DFT results

Compound  Case  Method  Remark  ⁷¹Ga QCC (C_Q) [MHz]
a-InGaZnO₄ (low density, 5.24 g/cc)  Ga atom (bonded to 4 O; 3.88 Å from the defect) at an O vacancy holding one H (charge +1; as H on metal; the missing O was bonded to 2 In, 1 Ga and 1 Zn; nearest metals Ga at 1.8 Å, Zn at 2.0 Å, In at 2.5 Å, In at 3.1 Å and In at 3.7 Å)  HSE06 on r2SCAN geometries  such values missed their lab check; a learned potential made the glass  26.2